Simulation summary

## zinc-blende GaP (F-43m), Cl on P's site
hybrid DFT (HSE06) results
remark: a charge may not be stable
transition level (0/-2) above E$_{v}$: 2.23 eV
transition level (0/-2) below E$_{c}$: 0.03 eV

## wurtzite-structure GaN with 16.7% of its cation sites occupied by Y, (0001) film at 0% biaxial strain, one quasi-random Ga40Y8N48 cell, single domain
DFT (LDA) results
remark: not checked against measurements
piezoelectric stress constant e33: 1.43 C m⁻²
piezoelectric stress constant e31: -0.62 C m⁻²
piezoelectric stress constant e15: -0.37 C m⁻²
effective e$_{31}$ of a clamped film: -1.21 C m⁻²

## CH$_{4}$ on NH-terminated θ-TaN(0001), a complete NH layer occupying the next N sites, coverage 1.12 per nm², intact
r²SCAN+rVV10 results
remark: an idealized termination
surface preparation energy (distortion to the adsorption geometry): 0.00 eV
E(adsorbate in adsorbed geometry) − E(relaxed free adsorbate): 0.00 eV
interaction energy of the deformed adsorbate and surface: -0.15 eV
non-local van der Waals contribution to the adsorption energy: -0.11 eV
adsorption-induced change in zero-point energy: 0.03 eV
top harmonic vibrational wavenumber of the adsorbate: 3143 cm^-1

## reaction TeO$_{2}$Br(g) + e⁻ → TeOBr(g) + O⁻(g)
B2GP-PLYP-D3(BJ)//ωB97X-D3(BJ) results
remark: not checked against measurements
thermochemical threshold at 0 K: 0.98 eV

## gas-phase dissociation GaMe2(NSi2H6) → GaMe2 + NSi2H6
CCSD(T)//ωB97X-D3(BJ) results
remark: not checked against measurements
energy required to break the bond at T = 0 K: 4.47 eV

## Mg-doped, O-deficient tetragonal ZrO$_{2}$ (P42/nmc) with Mg on 3.12% of cation sites and compensating vacancies on 1.56% of O sites, clamped to the polar phase's (001) plane at -1% biaxial strain, in its own lowest orientation, one quasi-random Zr31MgO63 cell
DFT-PBEsol results
remark: not checked against measurements
computed band gap E$_{g}$ (counting any defect levels): 4.0 eV

## elementary step CHC* + * → C2* + H* on Ru(10$\bar{1}$1)
rev-vdW-DF2 results
length of the breaking C-H bond in the transition state: 1.46 Å
abs(ν$_{imag}$) at the TS, rigid slab: 1037 cm^-1
total net Bader charge of the adsorbed species in the TS geometry: -0.96 e
change in forward activation energy on including zero-point energy: -0.18 eV

## gaseous SnClI3, name: chlorotriiodotin
binary-encounter-Bethe (BEB) theory on Hartree-Fock orbitals with an ωB97M-V threshold results
remark: not checked against measurements
total ionization cross section at an incident electron energy of 10 eV: 0.0345 Å²
total ionization cross section at an incident electron energy of 12 eV: 1.36 Å²
total ionization cross section at an incident electron energy of 15 eV: 5.20 Å²
total ionization cross section at an incident electron energy of 20 eV: 10.9 Å²
total ionization cross section at an incident electron energy of 30 eV: 17.2 Å²
total ionization cross section at an incident electron energy of 50 eV: 20.9 Å²

## LiSr$_{2}$Ge$_{3}$ (Fmmm), r2SCAN structure, axes a < b < c
DFT-PBEsol results
specific Sharvin conductance, (001) plane: 0.0874 ×10¹⁵ S/m²
specific Sharvin conductance, (100) plane: 0.156 ×10¹⁵ S/m²
specific Sharvin conductance, (010) plane: 0.0752 ×10¹⁵ S/m²
specific Sharvin conductance, (110) plane: 0.124 ×10¹⁵ S/m²
specific Sharvin conductance, (101) plane: 0.140 ×10¹⁵ S/m²
specific Sharvin conductance, (011) plane: 0.0860 ×10¹⁵ S/m²

## an isolated pair of neutral C and Kr atoms, lowest electronic state found, classical scattering by the repulsive part of the potential, by centre-of-mass energy
scalar-relativistic MP2 results
remark: not checked against measurements
transport cross section at 100 eV: 2.58 Å²
transport cross section at 300 eV: 1.43 Å²
transport cross section at 1000 eV: 0.632 Å²
transport cross section at 3000 eV: 0.267 Å²

## amorphous indium gallium zinc oxide with an atomic ratio of In:Ga:Zn = 2:1:1, O atom (bonded to 3 In and 1 Ga; 2.99 Å from the defect) at an O vacancy (charge 0; the missing O was bonded to 3 In and 1 Zn; nearest metals Zn at 1.7 Å, In at 2.1 Å, In at 2.1 Å, In at 2.6 Å and In at 3.5 Å)
LAK on r²SCAN geometries results
remark: such values missed their lab check; a learned potential made the glass
electric quadrupole coupling constant C_Q of the O-17 nucleus: -2.57 MHz

## alpha-Al$_{2}$O$_{3}$ (R$\bar{3}$c), Mg interstitial (Mg$_\text{i}$), charge +2
DFT (r2SCAN) results
minimum principal value of the onsite force-constant tensor Φ$_{ii}$ of the magnesium atom: 19.6 eV/Å²
on-site force constant of Mg along the intermediate principal axis: 19.6 eV/Å²
on-site force constant of Mg along the stiffest direction: 36.9 eV/Å²

## clean Si(100)-p(2×2) with buckled dimers, Hf atom (in Cl3Hf; bonded to 3 Cl, and to 2 Si of the surface) of the adsorbed product of the step HfCl4 → HfCl3* + Cl*, coverage 0.85 per nm²
r²SCAN on r²SCAN+rVV10 geometries results
remark: the product may have lower forms; less sure, as electrons probably drifted into a level that the hole pulls down
Bader charge of Hf with the core hole (hole charge included): 1.86 e
screening electrons gained by the adsorbate with the core hole (Bader count, which overstates charge transfer): 0.75

## clean Ir(111) surface, Br atom (bonded to 2 Ir of the surface; one of 2 alike) of reacted SiBr4 (split into Br2Si (on Ir) and 2 × Br (on Ir)), coverage 0.98 per nm²
PBEsol ΔSCF on r²SCAN+rVV10 geometries results
remark: its lab check passed, but had no case like this; other products may be lower
BE(Br 3d5/2) relative to the Fermi edge with single-line experimental calibration: 68.70 eV

## perovskite SrTiO$_{3}$/SrHfO$_{3}$ (111) superlattice, 1 and 3 cation planes in turn, stress-free, space group P21/c, pseudocubic axes a ≤ b ≤ c
DFT (LDA) results
remark: not checked against measurements
unit-cell edge length a: 3.985 Å
b-axis lattice constant: 3.998 Å
lattice constant c: 3.998 Å
V/Z: 63.69 Å3
mean bridging-anion bond angle between neighbouring octahedra: 158.3 degrees
maximum deviation from 90° of the angles between lattice vectors: 0.1 degrees

## gas-phase reaction C2H6 → C2H4 + H2
r²SCAN+rVV10//PBE0-D3(BJ) results
remark: not checked against measurements
enthalpy change for the reaction at 298 K: 147.0 kJ mol⁻¹